Q: What does PBEsol give for hexagonal SrCuSi in P-6m2?
A: The theoretical E_gap is 0.00 eV.

Q: What does HSE06 give for NaYS2 in R-3m?
A: The theoretical min. direct gap is 4.15 eV.

Q: What does r2SCAN+rVV10 give for orthorhombic Rb2HgTe2 in Cmc21?
A: The V/N is 40.1 Å3/atom.

Task: estimate the PBEsol, from the optical spectrum result for tetragonal SrCa3Pd in P4/mmm (wavelength: 633, thickness: 10).
Answer: Drude plasma frequency 3.32 eV

Task: estimate the HSE06 result for orthorhombic RbI2Br in Pnma.
Answer: theoretical E_gap 2.73 eV

Task: estimate the r2SCAN+rVV10 result for orthorhombic CsInSCl2 in Pnma.
Answer: orientation-averaged dn/dp 51.24 10⁻³ per GPa, maximum stress-optic coefficient 21.17 per TPa, maximum M2 (longitudinal acoustic mode) 79 10⁻¹⁵ s³/kg and maximum Brillouin figure of merit n⁷p²/(ρv) 491.5 10⁻⁹ m² s/kg

Q: What does r2SCAN give for tetragonal YRu2Si2 in I4/mmm?
A: The net magnetization is 0.00 μB/atom.

Task: estimate the r2SCAN result for rhombohedral Ba2PbTiO6 in R-3m.
Answer: ΔHf -2.64 eV/atom

Q: What does PBE give for rhombohedral ordered NaGeAs0.5P0.5 in R3m?
A: The V/N is 23.5 Å3/atom.

Task: estimate the r2SCAN result for orthorhombic MgCuAl in Imma.
Answer: net magnetization 0.00 μB/atom

Q: What does Boltzmann equation in PET-MAD (on a structure that the potential relaxed and DFT didn't) give for orthorhombic PdTeS in Pca21 (temperature: 300)?
A: The MLIP-BTE ⟨κ_lat⟩ at room temperature is 6.30 W/(m K), the lattice thermal conductivity (LTC) along the highest-LTC direction, MLFF-based BTE, 300 K is 10.60 W/(m K), the lattice thermal conductivity along the least conductive direction at room temperature (BTE, machine-learned potential) is 0.90 W/(m K), the κL,max/κL,min at room temperature (MLIP, BTE) is 11.87, the mean phonon thermal conductivity κph at room temperature for isotopically pure material (Boltzmann transport, machine-learned force field) is 6.40 W/(m K) and the average phonon linewidth as a percentage of frequency at room temperature from a BTE calculation with a machine learning potential (MLP) is 1.0 %.

Task: estimate the r2SCAN+rVV10 result for hexagonal BaAuSi in P63/mmc.
Answer: crystal density 7.50 g cm⁻³, decomposition energy ΔEd (compound minus competing phases) 51 meV per atom, cohesive energy 4.27 eV/atom and electronic density of states at the Fermi level N(EF) 0.68 per eV per atom